Calculated properties

Within r²SCAN, TiMnIr2(1 1 1) surface (space group P4/mmm, No. 123) is found to have a vacuum work function of 4.82 eV.